{"compound": "wurtzite AlN with La on 8.33% of the cation sites", "system": "(0001) film at -1% biaxial strain, one quasi-random Al44La4N48 cell", "method": "r2SCAN+rVV10", "remark": "this method missed its lab check", "high-frequency dielectric constant perpendicular to the c axis": 4.66, "electronic contribution-only relative permittivity ε∞,33, 3 ∥ c": 4.83}
{"compound": "w-GaN:Y with Y at 8.33% of cation sites", "system": "zero stress, one Ga44Y4N48 special quasirandom structure (SQS)", "method": "DFT (r2SCAN)", "remark": "the same calculation in r2SCAN+rVV10 missed its lab check", "high-frequency dielectric constant perpendicular to the c axis": 5.58, "electronic contribution-only relative permittivity ε∞,33, 3 ∥ c": 5.72}
{"compound": "(Ca, Zr)-codoped w-Al0.75Sc0.25N with Ca on 8.33% and Zr on 8.33% of cation sites", "system": "zero stress, one Al28Sc12Zr4Ca4N48 special quasirandom structure (SQS)", "method": "DFT (LDA)", "remark": "the same calculation in r2SCAN+rVV10 missed its lab check", "high-frequency dielectric constant perpendicular to the c axis": 5.67, "electronic contribution-only relative permittivity ε∞,33, 3 ∥ c": 5.98}
{"compound": "wurtzite AlN with In on 33.3% of the cation sites", "system": "stress-free, one quasi-random Al32In16N48 cell", "method": "hybrid DFT (HSE06)", "remark": "the same calculation in r2SCAN+rVV10 missed its lab check", "high-frequency dielectric constant perpendicular to the c axis": 4.81, "electronic contribution-only relative permittivity ε∞,33, 3 ∥ c": 5.00}
{"compound": "(Mg, Si)-codoped w-GaN with Mg on 12.5% and Si on 12.5% of cation sites", "system": "zero stress, one Ga36Mg6Si6N48 special quasirandom structure (SQS)", "method": "DFT (LDA)", "remark": "the same calculation in r2SCAN+rVV10 missed its lab check", "high-frequency dielectric constant perpendicular to the c axis": 5.41, "electronic contribution-only relative permittivity ε∞,33, 3 ∥ c": 5.60}
{"compound": "wurtzite AlN with Ca on 8.33% of the cation sites and O on 8.33% of the anion sites", "system": "zero stress, one Al44Ca4N44O4 special quasirandom structure (SQS)", "method": "hybrid DFT (HSE06)", "remark": "the same calculation in r2SCAN+rVV10 missed its lab check", "high-frequency dielectric constant perpendicular to the c axis": 4.11, "electronic contribution-only relative permittivity ε∞,33, 3 ∥ c": 4.27}
{"compound": "(Mg, Zr)-codoped w-AlN with Mg on 16.7% and Zr on 16.7% of cation sites", "system": "(0001) film, in-plane biaxial strain -3%, a single quasi-random Al32Mg8Zr8N48 configuration", "method": "DFT (r2SCAN)", "remark": "the same calculation in r2SCAN+rVV10 missed its lab check", "high-frequency dielectric constant perpendicular to the c axis": 4.91, "electronic contribution-only relative permittivity ε∞,33, 3 ∥ c": 5.12}
{"compound": "wurtzite ZnO with La on 4.17% of the cation sites and compensating vacancies on 2.08% of the cation sites", "system": "stress-free, one quasi-random Zn45La2O48 cell", "method": "DFT (r2SCAN)", "remark": "the same calculation in r2SCAN+rVV10 missed its lab check", "high-frequency dielectric constant perpendicular to the c axis": 4.25, "electronic contribution-only relative permittivity ε∞,33, 3 ∥ c": 4.34}